{"formula": "AgCuAl6", "sg": "P4/mmm", "xc": "PET-MAD-S 1.6 (machine-learned potential)", "shear modulus (VRH average) [GPa]": 38.43, "Hill Young's modulus EH [GPa]": 101.8, "elastic constant C11 [GPa]": 147.0, "elastic constant C12 [GPa]": 77.94, "elastic constant C13 [GPa]": 66.22, "elastic constant C33 [GPa]": 156.7}
{"formula": "RbY2InS4", "sg": "P-6m2", "xc": "BEEF-vdW", "elastic constant C13 [GPa]": 22.49, "elastic constant C33 [GPa]": 77.64, "elastic constant C44 [GPa]": 19.53, "polycrystalline Poisson's ratio ν (Hill average)": 0.261, "polycrystalline longitudinal elastic wave velocity vl [km s⁻¹]": 4.365, "isotropic aggregate VS [km s⁻¹]": 2.483}
{"formula": "Cd6S5Se", "sg": "C222", "xc": "r²SCAN", "volume per atom [Å3/atom]": 25.9}
{"formula": "Na2CdOTe", "sg": "P4/mmm", "xc": "r2SCAN+D3(BJ)", "threshold energy for strong absorption (10 per micrometer) [eV]": 2.012, "reflectivity R(λ = 589 nm) [%]": 23.34, "589 nm refractive index": 2.766, "k at 589 nm": 0.500, "193 nm refractive index": 1.525, "k at 193 nm": 1.581}
{"formula": "ZnGePSb", "sg": "Cm", "xc": "MACE-MPA-0 (machine-learned potential)", "max. Γ phonon freq. (computed cell) [cm⁻¹]": 335.6}
{"formula": "NiRuAl2", "sg": "I-4m2", "xc": "MACE-MPA-0 (machine-learned potential)", "remark": "without LO-TO splitting", "highest-frequency Γ mode without LO–TO splitting [cm⁻¹]": 328}
{"formula": "FeCoNi2", "sg": "P4/mmm", "case": "+2% biaxial strain in the (001) plane", "xc": "LDA", "volume per atom [Å3/atom]": 10.4}
{"formula": "CsKBr2", "sg": "R-3m", "case": "at 3 GPa", "xc": "LDA", "remark": "without LO-TO splitting", "highest-frequency Γ mode without LO–TO splitting [cm⁻¹]": 163}
{"formula": "La2SbSe", "sg": "R-3m", "xc": "PET-OMAD-S (machine-learned potential)", "elastic constant C44 [GPa]": 51.65, "polycrystalline Poisson's ratio ν (Hill average)": 0.312, "polycrystalline longitudinal elastic wave velocity vl [km s⁻¹]": 3.875, "isotropic aggregate VS [km s⁻¹]": 2.025, "Debye temperature (elastic) [K]": 215.5}
{"formula": "Ba2SrS3", "sg": "P-3m1", "xc": "GGA-PBEsol", "Debye temperature (elastic) [K]": 275.9}
{"formula": "TaRuAgNi", "sg": "Pmmm", "xc": "GGA-PBEsol", "compression modulus [GPa]": 233}
{"formula": "Al3GaTe2SeS", "sg": "Cm", "xc": "HISS", "calculated Eg [eV]": 1.98}
{"formula": "LaIn2Ge2", "sg": "P-3m1", "xc": "BEEF-vdW", "D(E) averaged from about 0.2 eV below to about 0.2 eV above EF [states/eV per atom]": 0.408}
{"formula": "SrCd5", "sg": "P6/mmm", "xc": "r²SCAN", "lowest q = 0 optical phonon frequency ν_opt (minus sign if imaginary) [cm⁻¹]": 38.44}
{"formula": "Zn4CuSi", "sg": "P4/mmm", "xc": "r²SCAN", "density ρ [g cm⁻³]": 6.187, "⟨dNN⟩ [Å]": 2.466, "lattice parameter a [Å]": 4.056, "cell parameter along the c axis [Å]": 5.761, "average of the 10 shortest interatomic distances from the Zn site [Å]": 2.719}
{"formula": "CsRb2KF4", "sg": "Imm2", "xc": "PET-MAD-S 1.6 (machine-learned potential)", "volume per atom [Å3/atom]": 23.5}